PBE+D3(BJ) predicts that Al4Se3S (P3m1) has a volume of 23.7 Å³/atom.
MACE-MPA-0 (machine-learned potential) gives PdK₂F₄ (I4/mmm, No. 139) a bulk modulus of 40 GPa.
r2SCAN meta-GGA predicts that W₂O₃Se₃ (Cmm2, No. 35) (at 4 GPa) has a volume of 21.5 Å³/atom.
DFT-LDA gives Al₄Ba (I4/mmm, No. 139) ((001) biaxial strain, ε = +4.5%) a volume of 23.6 Å³/atom.
DFT (PBE) predicts that CdBaAsF (P4/nmm, No. 129) (constrained to the BaCdSbF lattice) has a hole mass (harmonic mean over directions) of 0.370 m_e.
GW (G0W0@LDA) predicts that NaLiO (F-43m) has a calculated smallest direct gap of 5.220 eV.
LAK predicts that ordered Ga₀.₅Al₀.₅As₀.₅Sb₀.₅ (P3m1, No. 156) has a volume of 27.3 Å³/atom.
DFT (PBE) gives a two-dimensional crystal of CdH₂O₂ (remark: doubtful) an ionization energy of 4.51 eV.
MACE-MPA-0 (machine-learned potential) gives LaYAl2O6 (Fm-3m) (remark: without LO-TO splitting) a highest zone-center phonon frequency of 793 cm-1.
DFT (PBE) gives WO3 (Pbca) (-1% uniaxial strain along [001]) (remark: doubtful) a mean electron effective mass of 0.50 m_e. Measurements on unstrained WO3 (P21/c) find an electron mass of 0.9 m_e (298 K, approximate value).
r2SCAN meta-GGA predicts that ordered PtRuGe₀.₅Si₁.₅ (Pm, No. 6) has a volume of 14.5 Å³/atom.
DFT (PBE) predicts that rutile FeF₂ (remark: not the ground state) has a calculated band gap of 0.21 eV.
DFT (PBEsol) gives GdOF (R-3m) a volume of 13.6 Å³/atom.
DFT (PBEsol) gives HgCuO₂ (P3m1, No. 156) a density of states within about 0.2 eV of the Fermi level of 0.757 states/eV per atom and a mean Fermi velocity of 1.988 10⁵ m/s.
r2SCAN+rVV10 gives Cd2Hg2S3Se (R3m) a volume of 26.1 Å³/atom.
WC gives SnHgCO (R3m, No. 160) (shear strain of +5.4% between the [11̄00] and [0001] directions) an energy relative to the unstrained cell of 5.125 meV/atom and a shear stress of 1.837 GPa.
DFT-LDA gives MoKCsF₆ (F4̄3m, No. 216) (ε_[111] = +2.4%, uniaxial) a density of states within about 0.2 eV of the Fermi level of 0.815 states/eV per atom, a spin polarisation near the Fermi level of 100 %, a largest spin moment on one atom of 1.601 μB, an energy relative to the unstrained cell of 0.303 meV/atom and a uniaxial stress, positive in tension of 0.392 GPa.
r2SCAN+D3(BJ) gives CdHgSSe (P3m1) a calculated smallest direct gap of 0.275 eV.
DFT (PBE) gives Li₂SbNbO₆ (R3̄, No. 148) (ε_[0001] = +1.5%, uniaxial) a lowest optical phonon at the zone centre (negative if imaginary) of 157.7 cm⁻¹.
DFT-LDA gives C11b AlCr₂ (I4/mmm, No. 139) a volume of 11.9 Å³/atom.
SevenNet-0 (machine-learned potential) gives Y2NiAlO6 (R-3) (-2% biaxial strain in the (0001) plane) a volume of 10.6 Å³/atom.
DFT (PBEsol) predicts that In4P2AsSb (R3m) has a volume of 28.3 Å³/atom.
MACE-MPA-0 (machine-learned potential) predicts that tetragonal NbAgO₃ ((001) biaxial strain, ε = -2%) has an energy relative to the unstrained cell of 9.833 meV/atom and a mean in-plane stress, positive in tension of -6.405 GPa.
DFT (PBEsol) gives Cu (Fm-3m) (remark: doubtful) a shear modulus (Hill average) of 62.24 GPa, a Young's modulus (Hill average) of 166.9 GPa, an elastic constant C11 of 217.4 GPa, an elastic constant C12 of 154.0 GPa, an elastic constant C44 of 97.54 GPa and a Poisson's ratio (Hill average) of 0.341. Experimentally, it has a shear modulus of 44 GPa (fcc), a Young's modulus of 130 GPa (fcc, 298 K), a C11 of 176.2 GPa (fcc), a C12 of 121 GPa (fcc, single crystal), a C44 of 75.4 GPa (cubic, single crystal, 298 K) and a Poisson's ratio of 0.33 (fcc, approximate).